Calculated properties

* K<sub>3</sub>NbO<sub>6</sub> in Imm2: r2SCAN+rVV10 density 2.75 g/cm³, energy above competing phases 193 meV/atom, cohesive energy 4.46 eV/atom
* BiLu<sub>5</sub>Ni<sub>2</sub> in I4/mcm: r2SCAN calculated band gap 0.0 eV
* FeO<sub>6</sub>SnSr<sub>2</sub> in R-3: r2SCAN+U magnetic moment 0.4 μB per atom
* AgF<sub>6</sub>Li<sub>3</sub> in R-3: r2SCAN density 3.67 g/cm³, energy above competing phases 63 meV/atom, cohesive energy 3.63 eV/atom
* AgCsSe in P4/nmm: HSEsol volume 29 Å³ per atom
* BaRaS<sub>4</sub>Si in Pnma: r2SCAN+rVV10 formation energy -1.8 eV per atom
* Br<sub>3</sub>SeW in C2/m: r2SCAN+rVV10 volume 27 Å³ per atom
* LiP<sub>4</sub>Ru<sub>4</sub>Zn in Cmmm: r2SCAN density 6.87 g/cm³, cohesive energy 4.77 eV/atom, states at Fermi level 0.528 per eV per atom